Within AMSET (on r²SCAN's bands), MgCd2ZnSi4As8 (P-4, No. 81) (light: 638, lifetime: 1, gap: HSE06, bands: semilocal) is found to have a mobility of electrons in the cell of 953.3 cm²/(V s) and a mobility of holes in the cell of 254.3 cm²/(V s). Sr4Sb2Te (I-42d, No. 122) (light: 638, lifetime: 1, gap: HSE06, bands: semilocal, shift: -0.15) was studied in AMSET (on r²SCAN's bands) (remark: with an input set by hand), where its mobility of electrons in the cell equals 8.4 cm²/(V s) and its mobility of holes in the cell equals 44.8 cm²/(V s). Zn2AsI (I-42d) (light: lamp, lifetime: 1, gap: HSE06, bands: semilocal, shift: -0.2) was studied in AMSET (on r²SCAN's bands) (remark: with an input set by hand), where its mobility of electrons in the cell equals 191.9 cm²/(V s) and its mobility of holes in the cell equals 22.0 cm²/(V s). MgInAlSiAs4 (I-4, No. 82) (light: lamp, lifetime: 1, gap: HSE06, bands: semilocal) was studied in AMSET (on r²SCAN's bands), where its mobility of electrons in the cell equals 692.6 cm²/(V s) and its mobility of holes in the cell equals 126.5 cm²/(V s).